Calculated properties

Sn3Au3In (space group R-3), (10-11) surface, 13.1-Å-thick slab by SCAN+rVV10 → work function 4.50 eV
platinum dialuminide, (311) slab, thickness ~7 Å, In replacing the outermost Al atoms by HISS → calculated band gap 0.00 eV